DFT results

Sr4Sn2SiGe3 in Cm
functional: DFT-PBEsol
ΔE_f: -0.58 eV per atom

LaCrO4 in I4_1/a
functional: DFT-PBEsol
ΔE_f: -2.65 eV per atom

LuSc3B8 in P6/mmm
functional: PET-OMat-S (machine-learned potential)
ΔE_f: -0.78 eV per atom

RuPt3 in Cmmm
functional: optB86b-vdW
ΔE_f: 0.06 eV per atom

Ta3Zr5 in P4/mmm
functional: DFT-PBEsol
ΔE_f: 0.15 eV per atom

TlInH2S2 in P-1
functional: SOGGA
remark: doubtful: it includes the strain energy of another functional's geometry
ΔE_f: -0.20 eV per atom

Nb6Cu5Rh in C2/m
functional: PET-OMat-S (machine-learned potential)
ΔE_f: 0.01 eV per atom

FrNa2TaO4 in I-42m
functional: DFT (LDA)
ΔE_f: -2.46 eV per atom